BEEF-vdW on rescaled rev-vdW-DF2 geometries gives interstitial H in the Pd(111) subsurface (most favorable subsurface site in the top 2.15 Å for the most weakly adsorbed atom at a coverage of 15.1 H atoms per nm² (9 per supercell), the rest left on the surface) (remark: the same calculation in rev-vdW-DF2 missed its lab check on pure metals) an energy relative to H on the surface of 0.28 eV.